Simulation summary

DFT-LDA predicts that GeSi13 [Cm] (at 1.5 GPa) has an atomic volume of 19.4 Å^3/atom.
DFT (PBEsol) gives CuV2O6 [P-1] (remark: doubtful: the cell's symmetry or starting geometry may have kept it from a lower structure) an atomic volume of 12.6 Å^3/atom.
MACE-MPA-0 (machine-learned potential) gives Ca2MnBiO6 [#12] (uniaxial strain ∥ [010]: -1.6%) an atomic volume of 13.0 Å^3/atom.
rev-vdW-DF2 predicts that Au3InSn2 [#99] has an atomic volume of 22.0 Å^3/atom.
MACE-MPA-0 (machine-learned potential) predicts that Co4FePtNi12 [#2] (uniaxial strain ∥ [100]: +2%) has an atomic volume of 11.4 Å^3/atom.
r2SCAN+rVV10 predicts that Au5SnAs2 [#71] has an atomic volume of 19.6 Å^3/atom.
MACE-MPA-0 (machine-learned potential) predicts that LaYO3 [#74] has an atomic volume of 15.8 Å^3/atom.
EAM (force field) predicts that NiAl3 [#47] (-1.6% biaxial strain parallel to (001)) has an atomic volume of 13.8 Å^3/atom.
MACE-MPA-0 (machine-learned potential) gives InBP2 [P-4m2] an atomic volume of 18.0 Å^3/atom.
r2SCAN meta-GGA predicts that RuRh2Al3 [#123] has an atomic volume of 13.2 Å^3/atom.
r2SCAN meta-GGA predicts that Mn3Ge [#139] has an atomic volume of 12.9 Å^3/atom.
HSE06 hybrid DFT gives La4RuAg2 [#12] (pressurized to 6 GPa) an atomic volume of 24.8 Å^3/atom.
r2SCAN meta-GGA predicts that LaYSbBi [R3m] (+1% uniaxial strain along [11-20]) has an atomic volume of 33.5 Å^3/atom.
DFT (PBEsol) predicts that In5Al3N4As4 [#160] has an atomic volume of 19.3 Å^3/atom.
HSE06 hybrid DFT predicts that Ni3P2 [P-4m2] (+2% uniaxial strain along [100]) has an atomic volume of 11.8 Å^3/atom.
HISS gives UCo4Sn [#216] (uniaxial strain ∥ [111]: +1.5%) an atomic volume of 13.3 Å^3/atom.